Simulation summary

Compound, Symmetry, System, Functional, Maximum n-type power factor at 300 K (τ = 10 fs) [μW/(cm K²)], "p-type PF_max (300 K, τ = 10 fs) [μW/(cm K²)]"
AgPaSe3, No. 63, "temperature: 300, doping: 20", a relaxation time of 10 fs in r2SCAN with spin-orbit coupling, 6.0, 4.0